First-principles data

La₃GaO₆ (Cmc2₁, No. 36), temperature: 300, bands: hse06, doping: 19
functional: Boltzmann transport with scattering in proportion to the density of states (r2SCAN's bands fitted to HSE06's, with spin-orbit coupling)
S (n_e = 10¹⁹ cm⁻³, T = 300 K, τ⁻¹ ∝ DOS): -176 uV/K
thermoelectric power for 10¹⁹ holes/cm³ at room temperature in the DOS scattering model: 471 uV/K

MgAl₂GeN₄ (Pmn2₁, No. 31), temperature: 300, bands: hse06, doping: 19
functional: Boltzmann transport with scattering in proportion to the density of states (r2SCAN's bands fitted to HSE06's, with spin-orbit coupling)
S (n_e = 10¹⁹ cm⁻³, T = 300 K, τ⁻¹ ∝ DOS): -114 uV/K
thermoelectric power for 10¹⁹ holes/cm³ at room temperature in the DOS scattering model: 290 uV/K

Ag₂ZnGeTe₄ (I-4, No. 82), temperature: 300, bands: hse06, doping: 19
functional: Boltzmann transport with scattering in proportion to the density of states (r2SCAN's bands fitted to HSE06's, with spin-orbit coupling)
S (n_e = 10¹⁹ cm⁻³, T = 300 K, τ⁻¹ ∝ DOS): -167 uV/K
thermoelectric power for 10¹⁹ holes/cm³ at room temperature in the DOS scattering model: 100 uV/K